BLYP run on IrV2Ti2 (space group I4/mmm, No. 139) (remark: doubtful: it includes the strain energy of another functional's geometry) finished: ΔHf = -0.46 eV/atom